Calculated properties

Compound & System & Functional & Nb-Nb distance [Å] & Shortest Nb-F distance [Å] \\
\hline
gaseous [(NbF5)2]⁻ & doublet, anion of: niobium pentafluoride dimer & ωB97X-D3(BJ) & 3.442 & 1.864 \\